Relaxed structures from a DFT study of gaseous LaH(OiPr)2; name: hydridodiisopropoxolanthanum

They can include metastable forms and fragments. An ion may have rearranged or come apart. Learned potentials proposed many of the starting structures.

The neutral form of LaH(OiPr)2 (6 C, 15 H, 1 La and 2 O atoms, singlet), relaxed in ωB97X-D3(BJ):
24
pbc="F F F"
La -2.317 -1.067 -0.658
H -4.271 -0.128 -0.375
C 1.334 0.271 -2.078
C -0.01 0.898 -2.447
C -0.15 2.31 -1.88
O -1.063 0.09 -1.988
H 2.178 0.867 -2.461
H 1.413 -0.746 -2.494
H 1.429 0.203 -0.98
H -0.073 0.96 -3.552
H 0.638 2.978 -2.265
H -1.129 2.734 -2.148
H -0.073 2.284 -0.78
C -0.041 0.172 2.493
C -0.365 -1.301 2.252
C 0.886 -2.104 1.898
O -1.321 -1.421 1.23
H -0.957 0.731 2.739
H 0.676 0.3 3.32
H 0.4 0.615 1.583
H -0.795 -1.719 3.185
H 1.636 -2.06 2.705
H 0.629 -3.161 1.725
H 1.345 -1.703 0.978

The cation of LaH(OiPr)2 (6 C, 15 H, 1 La and 2 O atoms, charge +1, doublet), relaxed in ωB97X-D3(BJ):
24
pbc="F F F"
La -2.292 -1.347 -1.053
H -2.528 -0.876 2.048
C 1.543 0.389 -1.794
C 0.181 0.787 -2.346
C -0.196 2.224 -2.015
O -0.824 -0.099 -1.829
H 2.336 1.005 -2.245
H 1.762 -0.667 -2.015
H 1.578 0.54 -0.703
H 0.184 0.655 -3.443
H 0.537 2.924 -2.443
H -1.187 2.474 -2.422
H -0.218 2.374 -0.923
C -0.16 0.28 2.356
C -0.554 -1.173 2.169
C 0.439 -1.982 1.357
O -1.853 -1.238 1.455
H -0.918 0.834 2.931
H 0.788 0.34 2.912
H -0.022 0.774 1.381
H -0.725 -1.662 3.141
H 1.403 -2.017 1.885
H 0.097 -3.02 1.221
H 0.627 -1.517 0.374

The anion of LaH(OiPr)2 (6 C, 15 H, 1 La and 2 O atoms, charge -1, doublet), relaxed in ωB97X-D3(BJ):
24
pbc="F F F"
La -2.36 -1.201 -0.738
H -4.204 -0.008 -0.308
C 1.335 0.279 -2.006
C -0.014 0.876 -2.42
C -0.18 2.297 -1.87
O -1.059 0.065 -1.996
H 2.183 0.888 -2.369
H 1.437 -0.741 -2.411
H 1.395 0.215 -0.907
H -0.026 0.943 -3.532
H 0.615 2.973 -2.232
H -1.157 2.706 -2.173
H -0.149 2.277 -0.767
C -0.052 0.18 2.442
C -0.362 -1.302 2.202
C 0.914 -2.09 1.887
O -1.291 -1.444 1.18
H -0.982 0.727 2.666
H 0.653 0.323 3.28
H 0.391 0.622 1.533
H -0.786 -1.713 3.146
H 1.649 -2.025 2.71
H 0.67 -3.15 1.715
H 1.381 -1.696 0.968

The neutral form of La(OiPr)2 (6 C, 14 H, 1 La and 2 O atoms, doublet), relaxed in ωB97X-D3(BJ):
23
pbc="F F F"
La -1.323 -2.268 -0.275
C -2.082 1.425 -2.287
C -2.483 1.016 -0.871
C -1.756 1.845 0.187
O -2.223 -0.356 -0.674
H -2.612 0.808 -3.029
H -2.32 2.484 -2.48
H -0.997 1.282 -2.428
H -3.573 1.18 -0.756
H -1.979 2.919 0.078
H -2.059 1.528 1.197
H -0.666 1.705 0.093
C 2.473 -2.12 1.916
C 2.047 -1.584 0.551
C 2.078 -0.058 0.501
O 0.755 -2.054 0.232
H 2.435 -3.22 1.926
H 1.794 -1.743 2.699
H 3.5 -1.805 2.165
H 2.752 -1.973 -0.211
H 3.09 0.33 0.698
H 1.755 0.301 -0.489
H 1.393 0.359 1.258

The cation of La(OiPr)2 (6 C, 14 H, 1 La and 2 O atoms, charge +1, singlet), relaxed in ωB97X-D3(BJ):
23
pbc="F F F"
La -2.001 -1.886 0.085
C -0.832 1.191 -2.45
C -1.902 1.289 -1.372
C -1.514 2.227 -0.237
O -2.158 -0.021 -0.837
H -1.142 0.499 -3.249
H -0.65 2.175 -2.907
H 0.117 0.834 -2.017
H -2.848 1.634 -1.824
H -1.359 3.249 -0.614
H -2.304 2.264 0.53
H -0.575 1.891 0.235
C 1.417 -1.522 2.611
C 1.333 -1.908 1.141
C 1.955 -0.868 0.219
O -0.046 -2.102 0.782
H 0.947 -2.289 3.246
H 0.914 -0.557 2.786
H 2.467 -1.419 2.923
H 1.836 -2.879 0.99
H 3.023 -0.737 0.447
H 1.867 -1.173 -0.835
H 1.456 0.107 0.348

The anion of La(OiPr)2 (6 C, 14 H, 1 La and 2 O atoms, charge -1, singlet), relaxed in ωB97X-D3(BJ):
23
pbc="F F F"
La -1.402 -2.3 -0.146
C -2.008 1.405 -2.269
C -2.493 1.018 -0.868
C -1.84 1.894 0.206
O -2.24 -0.33 -0.62
H -2.485 0.761 -3.024
H -2.241 2.459 -2.503
H -0.917 1.262 -2.34
H -3.59 1.195 -0.829
H -2.066 2.964 0.052
H -2.201 1.597 1.204
H -0.746 1.758 0.186
C 2.527 -2.107 1.897
C 2.027 -1.61 0.538
C 2.074 -0.081 0.451
O 0.734 -2.073 0.296
H 2.481 -3.207 1.936
H 1.883 -1.713 2.701
H 3.568 -1.789 2.087
H 2.709 -2.014 -0.241
H 3.098 0.305 0.595
H 1.707 0.252 -0.533
H 1.419 0.358 1.223

The neutral form of LaH(OiPr) (3 C, 8 H, 1 La and 1 O atoms, doublet), relaxed in ωB97X-D3(BJ):
13
pbc="F F F"
La -1.432 -2.744 0.945
H -2.836 -2.672 -0.665
C 1.156 -0.006 -0.936
C 0.516 0.136 0.443
C -0.439 1.324 0.514
O -0.171 -1.051 0.774
H 1.734 0.894 -1.2
H 1.833 -0.873 -0.959
H 0.375 -0.155 -1.7
H 1.32 0.284 1.19
H -1.25 1.2 -0.223
H 0.085 2.269 0.3
H -0.889 1.396 1.516

The cation of LaH(OiPr) (3 C, 8 H, 1 La and 1 O atoms, charge +1, singlet), relaxed in ωB97X-D3(BJ):
13
pbc="F F F"
La -1.221 -2.751 1.12
H -2.531 -2.736 -0.47
C 1.14 -0.004 -0.946
C 0.495 0.192 0.418
C -0.538 1.307 0.441
O -0.144 -1.041 0.811
H 1.671 0.911 -1.25
H 1.871 -0.827 -0.922
H 0.374 -0.225 -1.706
H 1.274 0.389 1.174
H -1.334 1.109 -0.296
H -0.067 2.268 0.186
H -0.99 1.407 1.44

The anion of LaH(OiPr) (3 C, 8 H, 1 La and 1 O atoms, charge -1, singlet), relaxed in ωB97X-D3(BJ):
13
pbc="F F F"
La -1.428 -2.799 0.978
H -2.913 -2.772 -0.643
C 1.179 0.015 -0.929
C 0.505 0.133 0.441
C -0.438 1.337 0.498
O -0.188 -1.038 0.741
H 1.768 0.918 -1.17
H 1.849 -0.859 -0.945
H 0.415 -0.127 -1.711
H 1.301 0.288 1.2
H -1.237 1.223 -0.254
H 0.098 2.283 0.303
H -0.912 1.398 1.491
